Calculated properties

With PET-OMat-S (machine-learned potential), we obtain for VMnCo4Ga2 (space group R3m) (R3m order with 25% unlike pairs) an E − E(R-3m order, 100% unlike pairs) of 53.75 meV/atom.